Simulation summary

isolated system of one neutral silicon atom and one neutral zinc atom, lowest unrestricted SCF solution located by scalar-relativistic r²SCAN → twice the total spin projection (2S_z) at 1.4 Å 2, twice the total spin projection (2S_z) at 1.5 Å 2, twice the total spin projection (2S_z) at 1.6 Å 2, twice the total spin projection (2S_z) at 1.8 Å 2, twice the total spin projection (2S_z) at 2 Å 2, twice the total spin projection (2S_z) at 2.2 Å 2
amorphous In-Ga-Zn oxide (In:Ga:Zn = 4:2:3), O atom (bonded to 1 In, 1 Ga and 1 Zn; to 2 In, 1 Ga and 1 Zn without the defect; 3.17 Å from the defect) at an O vacancy (charge +2; the missing O was bonded to 2 In and 1 Zn; nearest metals Zn at 2.0 Å, In at 2.4 Å, In at 2.6 Å, In at 3.1 Å and Zn at 3.1 Å) by r2SCAN (remark: such values missed their lab check; a learned potential made the glass) → ¹⁷O quadrupole coupling C_Q (eQV_zz/h) 1.38 MHz, EFG asymmetry parameter η 0.13
Ti-substituted Pca2₁ Hf0.5Zr0.5O2, 9.38% of cation sites, zero pressure, one Zr15Hf14Ti3O64 SQS by HSE06 (remark: not checked against measurements) → ⟨ε∞⟩ 4.65
B solute at the Σ9(114)[1-10] STGB in bcc W, A = 0.85 nm² per solute by RPBE (remark: only its sign in r2SCAN was checked against measurements) → change in ideal work of separation per segregant atom, Rice-Wang thermodynamic model, segregant at its most favourable site on either fracture surface (negative if embrittling) 0.41 eV
polar o-HfO2 with 6.25% of the cations replaced by Al and 1.56% of the O sites left vacant as compensation, in-plane lattice fixed to the polar phase's (111) plane at +2% biaxial strain, most stable orientation of this phase, one Hf30Al2O63 special quasirandom structure by HSE06 on r²SCAN+rVV10 geometries (remark: not checked against measurements) → computed VBM–CBM gap (counting any defect levels) 5.38 eV
O-vacancy defect in a-In-Ga-Zn-O of metal composition In:Ga:Zn = 1:2:1 (atomic), structure 4, 171 atoms per cell, EF = EC, μ = ½E(O2) by HSE06 (remark: a learned potential made the glass; not checked against measurements; corrected for the glass's own relaxation) → E_form,min + E_mig (long-range), charge +2 3.91 eV
aqueous conversion of [Sc(C4H4O6)(H2O)4]⁺ (pentagonal bipyramidal, singlet, ligand bound by 1 alcohol OH and 2 carboxyl O, protonated at alcohol O and coordinated alcohol O) to [Sc(C4H4O6)(H2O)5]⁺ (square antiprismatic, singlet, ligand bound by 1 alcohol OH and 2 carboxyl O, protonated at alcohol O and coordinated alcohol O), balanced by liquid water; ligand, in any protonation state: L-tartrate by r²SCAN-D4/SMD//B3LYP-D4 with no outer waters (remark: not checked against measurements) → standard Gibbs energy change (ΔG°, 25 °C) 13.0 kJ mol⁻¹
wurtzite AlN with Ca on 8.33% of the cation sites and Zr on 8.33% of the cation sites, (0001) film at +2% biaxial strain, one quasi-random Al40Ca4Zr4N48 cell, single domain by r2SCAN (remark: not checked against measurements) → stiffness matrix element C11 301 GPa, stiffness matrix element C12 115 GPa, stiffness matrix element C13 110 GPa, stiffness matrix element C33 244 GPa, stiffness matrix element C44 109 GPa